Computed values

C6H8As2 in P21/c by r²SCAN+D3(BJ) -> theoretical direct band gap 1.198 eV
MoO5Ta in Pmma, orthorhombic by DFT-PBEsol -> theoretical band gap 0.00 eV
O8Pt3 in R-3, rhombohedral, (0001) biaxial strain, ε = +2% by TM -> average volume per atom 10.9 Å3/atom
Nb3HfO8 in Pmmm by MACE-MPA-0 (machine-learned potential) -> bulk modulus B0 218 GPa
HfNbCPb in P-3m1 by PET-OMAD-S (machine-learned potential) -> average volume per atom 16.9 Å3/atom
Hf4MoPb2W in P4/mmm, tetragonal, (100) biaxial strain, ε = +2% by DFT (r2SCAN) (remark: doubtful) -> strain-induced change in total energy 7.473 meV atom⁻¹
S2Sn, free-standing 2D crystal, biaxial strain ε∥ = +1.2% by DFT (r2SCAN) (remark: without LO-TO splitting) -> ω_max(Γ) 353 cm^-1
CdF6Na2Zn in Fm-3m, cubic by HLE16 -> average ε∞ 1.774, long-wavelength refractive index n∞ averaged over polarisation directions 1.332, ne − no 0.000